First-principles data

r²SCAN+rVV10 gives a 3-atom Sn cluster on bare AlN(10-10) (unreacted with the surface) (remark: this method missed its lab check) an energy of the heaped or upright form less the flat-lying form of 1.25 eV.

DFT (PBEsol) predicts that Mo ad-cluster of 5 atoms on Cu(100) (unreacted with the surface) (remark: the same calculation in r2SCAN+rVV10 missed its lab check; rests on an intact structure that is metastable against reacting with the surface) has an energy of the heaped or upright form less the flat-lying form of -0.26 eV.

rev-vdW-DF2 predicts that Cu_3 on clean monoclinic ZrO2(-111) (unreacted with the surface) (remark: the same calculation in r2SCAN+rVV10 missed its lab check) has an energy of the heaped or upright form less the flat-lying form of 0.28 eV.

rev-vdW-DF2 gives Ti_6 cluster on monolayer MoS2 (unreacted with the surface) (remark: the same calculation in r2SCAN+rVV10 missed its lab check; rests on an intact structure that is metastable against reacting with the surface) an energy of the heaped or upright form less the flat-lying form of -0.07 eV.

DFT (PBEsol) predicts that Ti 2-mer on monolayer hexagonal BN (unreacted with the surface) (remark: the same calculation in r2SCAN+rVV10 missed its lab check) has an energy of the heaped or upright form less the flat-lying form of 1.17 eV.

r²SCAN+rVV10 predicts that a 6-atom Al cluster on bare WC(0001), ending in W (unreacted with the surface) (remark: this method missed its lab check; a much lower form may have been missed; a larger cell may hold a lower, longer shape; the heaped form may be barely stable, or a saddle) has an energy of the heaped or upright form less the flat-lying form of 3.49 eV.

r²SCAN+rVV10 predicts that a 6-atom Al cluster on hydroxylated α-Al2O3(0001), with 15.3 bridging OH per nm² (unreacted with the surface) (remark: this method missed its lab check; rests on an intact structure that is metastable against reacting with the surface; the flat form isn't level) has an energy of the heaped or upright form less the flat-lying form of -1.58 eV.

DFT (PBEsol) gives a 5-atom Al cluster on Ru(0001), with a full layer of H in fcc hollows (unreacted with the surface) (remark: the same calculation in r2SCAN+rVV10 missed its lab check; a larger cell may hold a lower, longer shape; rests on an intact structure that is metastable against reacting with the surface) an energy of the heaped or upright form less the flat-lying form of 0.58 eV.

r²SCAN+rVV10 gives 5-atom Al cluster on the TiN(111) surface terminated with a monolayer of NH substituting for the next N layer (unreacted with the surface) (remark: this method missed its lab check; an idealized termination) an energy of the heaped or upright form less the flat-lying form of -1.43 eV.

RPBE gives Al ad-cluster of 4 atoms on W(110) (unreacted with the surface) (remark: the same calculation in r2SCAN+rVV10 missed its lab check) an energy of the heaped or upright form less the flat-lying form of 1.30 eV.

RPBE gives Ti_5 on clean ZrN(100) (unreacted with the surface) (remark: the same calculation in r2SCAN+rVV10 missed its lab check) an energy of the heaped or upright form less the flat-lying form of -0.11 eV.

DFT (PBEsol) gives Rh_5 on clean GaN(10-10) (unreacted with the surface) (remark: the same calculation in r2SCAN+rVV10 missed its lab check; a larger cell may hold a lower, longer shape) an energy of the heaped or upright form less the flat-lying form of 0.04 eV.

r²SCAN+rVV10 predicts that a 3-atom Ag cluster on Si(100)-(2×1), with one H on each dimer atom (unreacted with the surface) (remark: this method missed its lab check; the flat form isn't level) has an energy of the heaped or upright form less the flat-lying form of 0.06 eV.

DFT (PBEsol) gives Pt_4 on clean MgO(100) (unreacted with the surface) (remark: the same calculation in r2SCAN+rVV10 missed its lab check; the flat form isn't level) an energy of the heaped or upright form less the flat-lying form of -1.69 eV.

HSE06+D3(BJ)//r²SCAN+rVV10 predicts that a supported Ti_4 cluster on 1L HfS2 (1T polytype) (unreacted with the surface) (remark: the same calculation in r2SCAN+rVV10 missed its lab check) has an energy of the heaped or upright form less the flat-lying form of 0.18 eV.

r²SCAN+rVV10 gives an adsorbed Rh 3-mer on clean rutile-type TiO2(110) (unreacted with the surface) (remark: this method missed its lab check; depends on the slab's thickness) an energy of the heaped or upright form less the flat-lying form of 0.61 eV.

rev-vdW-DF2 predicts that Cu_3 on clean monoclinic HfO2(-111) (unreacted with the surface) (remark: the same calculation in r2SCAN+rVV10 missed its lab check; the heaped form may be barely stable, or a saddle) has an energy of the heaped or upright form less the flat-lying form of 0.28 eV.

HSE06+D3(BJ)//r²SCAN+rVV10 predicts that W_4 on α-cristobalite SiO2(101) with 4.9 F/nm² (unreacted with the surface) (remark: the same calculation in r2SCAN+rVV10 missed its lab check; a much lower form may have been missed; rests on an intact structure that is metastable against reacting with the surface) has an energy of the heaped or upright form less the flat-lying form of -0.94 eV.

DFT (PBEsol) gives Ti ad-cluster of 6 atoms on Mo(110) (unreacted with the surface) (remark: the same calculation in r2SCAN+rVV10 missed its lab check) an energy of the heaped or upright form less the flat-lying form of 1.88 eV.

r²SCAN+rVV10 gives Mn_6 cluster on monolayer WSe2 (unreacted with the surface) (remark: this method missed its lab check; the program warned about an electronic state; the flat form isn't level) an energy of the heaped or upright form less the flat-lying form of -0.16 eV.

RPBE gives a 5-atom W cluster on Al(111) (unreacted with the surface) (remark: the same calculation in r2SCAN+rVV10 missed its lab check; rests on an intact structure that is metastable against reacting with the surface) an energy of the heaped or upright form less the flat-lying form of -0.03 eV.

rev-vdW-DF2 predicts that Pd_6 on graphene (unreacted with the surface) (remark: the same calculation in r2SCAN+rVV10 missed its lab check) has an energy of the heaped or upright form less the flat-lying form of -1.82 eV.

rev-vdW-DF2 gives a 5-atom Ru cluster on monolayer WS2 (unreacted with the surface) (remark: the same calculation in r2SCAN+rVV10 missed its lab check; the flat form isn't level) an energy of the heaped or upright form less the flat-lying form of -1.69 eV.

DFT (PBEsol) gives W_5 supported on bare W2N(001) with the tetragonal β-Mo2N structure (unreacted with the surface) (remark: the same calculation in r2SCAN+rVV10 missed its lab check; rests on an intact structure that is metastable against reacting with the surface; the surface is metastable, as it has a lower form) an energy of the heaped or upright form less the flat-lying form of 0.11 eV.